Computed values

| crystal | space group | functional | remark | N$_{v}$*K* for holes (HSE06) | hole mass m$_{h}$ along the lowest-mass direction with the HSE06 hybrid functional [mₑ] | largest principal hole effective mass (HSE06) [mₑ] | smallest HSE06-calculated vertical energy distance from the hole band to the next band near the VB edge [eV] | assured HSE06 complexity factor for holes | assured HSE06 hole DOS effective mass [mₑ] |
|---|---|---|---|---|---|---|---|---|---|
| Cu2HgSnTeSe3 | Cm | HSE | - | 0.9 | 0.33 | 1.19 | 0.04 | 0.9 | 0.48 |
| Tb$_{2}$Se$_{3}$ | Pnma | HSE | without spin-orbit coupling | 1.2 | 0.32 | 1.59 | 0.28 | 1.2 | 0.66 |
| Cu$_{2}$ZnSnTe$_{3}$Se | Cm | HSE | - | 1.0 | 0.19 | 1.05 | 0.06 | 1.0 | 0.37 |
| ordered ZnTe$_{0.875}$Se$_{0.125}$ | P-42m | HSE | - | 1.6 | 0.48 | 0.48 | 0.01 | 1.6 | 0.67 |
| CdAu$_{2}$GeTe$_{2}$Se$_{2}$ | C2 | HSE | - | 1.4 | 0.52 | 1.29 | 0.10 | 1.1 | 0.81 |
| BeGeAsP | Cc | HSE | - | 1.3 | 0.17 | 0.87 | 0.04 | 1.3 | 0.39 |
| Cu$_{2}$GaAlSe$_{4}$ | I-4 | HSE | - | 0.9 | 0.55 | 0.85 | 0.06 | 0.9 | 0.67 |
| AgAl$_{3}$As$_{2}$Te$_{2}$ | P-4m2 | HSE | - | 2.2 | 0.48 | 3.17 | 0.13 | 0.9 | 0.58 |
| YZnAsO | P4/nmm | HSE | - | 2.0 | 0.32 | 2.12 | 0.16 | 2.0 | 0.70 |
| BaCu$_{2}$Te$_{2}$ | Pnma | HSE | - | 1.0 | 0.25 | 0.85 | 0.14 | 1.0 | 0.44 |
| RuAsTe | P2$_{1}$/c | HSE | - | 1.1 | 0.54 | 1.04 | 0.01 | 1.0 | 0.69 |
| 8H-SiC | P63mc | HSE | - | 2.3 | 1.16 | 1.28 | 0.00 | 2.3 | 2.06 |